DFT results

Calculations on a free-standing (0001) film of 10 cation layers cut from wurtzite (P63mc) GaN (2×2 cell, with 3 × (F⁻ added on the positive face and H⁺ added on the negative face) per 35 Å² cell) with one-shot HSE06 on r2SCAN+rVV10 orbitals and geometries (remark: not checked against measurements; sensitive to the arrangement of H; the k-mesh can miss a band edge) yield an E_vac − E_CBM(bulk) at the positive polar face of 5.21 eV and a bulk-referenced electron affinity (negative polarization face) of 1.48 eV.
With DFT-r2SCAN, we obtain for an O atom (bonded to 3 In and 1 Zn; 3.08 Å from the defect) at interstitial H (charge -1; as a hydroxyl; nearest metals Ga at 2.3 Å, Zn at 2.5 Å, Ga at 2.6 Å, In at 2.8 Å and In at 2.8 Å) in amorphous In-Ga-Zn-O (In:Ga:Zn = 3:2:1) (remark: such values missed their lab check; a learned potential made the glass; metals trap two of the electrons, and in HSE06 such forms are almost never as stable as charge +1; includes a lasting rearrangement of the glass) a ¹⁷O C_Q of 3.01 MHz and a η (EFG) of 0.53.
Calculations on an In atom (neighbours O at 2.04, 2.09, 2.12 and 2.23 Å; nearest metal Ga at 2.95 Å; 2.37 Å from the defect) at an O vacancy (charge +1; the missing O was bonded to 1 In, 1 Ga and 1 Zn; nearest metals Ga at 1.7 Å, Zn at 2.1 Å, In at 2.4 Å, Zn at 3.0 Å and Ga at 3.5 Å) in amorphous form of InGaZnO4 with HSE06 on r2SCAN geometries (remark: a learned potential made the glass; this form is never the stable one in HSE06) yield a s contribution to the local spin moment in the PAW sphere of 0.007 electrons, a p-electron spin moment of the atom within its PAW sphere of 0.008 electrons and a d spin density integrated over the atom's PAW sphere of 0.007 electrons.
Calculations on the reaction N-H* + Ru(tmm)(CO)3 → N-Ru(CO)3(tmm·H)* (Ru(tmm)(CO)3 = tricarbonyl(trimethylenemethane)ruthenium) at a full inhibitor layer of hexafluoroacetylacetone (enol) (bound by Hhfac + NH2* → C5HO2F6* + NH3; 1.7 per nm²), less one molecule per cell, on amorphous Si3N4 with surface densities of 4.3 NH2 and 4.3 NH per nm² (1.16 nm² supercell, gas pressure 10 Pa) with transition-state theory on rev-vdW-DF2//r2SCAN+rVV10 (remark: not checked against measurements; its edge-sharing tetrahedra may be unusually reactive; one patch of a glass that a learned potential made; the product can fall back, so it assumes a further step that takes 1 s; the slab has a lower form; with estimated vibrations) yield a log10 of the site-normalized net reaction rate in s⁻¹ at 150 °C, with competing channels neglected of -10.5, a log10 of the site-normalized net reaction rate in s⁻¹ at 250 °C, with competing channels neglected of -11.1 and a log10 of the site-normalized net reaction rate in s⁻¹ at 350 °C, with competing channels neglected of -11.5.
Calculations on the reaction OsOF(g) + e⁻ → OsO⁺(g) + F(g) + 2e⁻ with PBE0-D3(BJ)//ωB97X-D3(BJ) (remark: not checked against measurements; a ground state's spin is unsure) yield a thermodynamic threshold energy at 0 K of 14.00 eV.
With r2SCAN+rVV10, we obtain for an isolated slab with 8 metal-atom layers built from bulk P42/nmc ZrO2 in the (112) orientation (Miller indices refer to a 3.6 × 3.6 × 5.2 Å cell, 2×1 supercell, clean surfaces) (remark: the same calculation in HSE06 missed its lab check; it may have no barrier to the lower form; only metastable; the k-mesh can miss a band edge) an IP (bulk VBM, average of both sides) of 7.08 eV.
With PBE0-D3(BJ)/SMD//B3LYP-D4 with no outer waters, we obtain for the aqueous equilibrium [Ce(H2O)9]⁴⁺ + C2O4²⁻ ⇌ [Ce(C2O4)(H2O)6]²⁺ + 3 H2O (ligand, in any protonation state: oxalate) (remark: the same calculation in ωB97M-V/SMD missed its lab check; the method's mean absolute error on like measurements is 8.8 log units) a lg K for complex formation at 25 °C of 29.1.
With ωB97X-D3(BJ), we obtain for gaseous ZrH2F2⁺ (doublet, rearranged, cation of: difluorodihydridozirconium) a d_min(Zr–H) of 2.157 Å and a d_min(Zr–F) of 1.864 Å.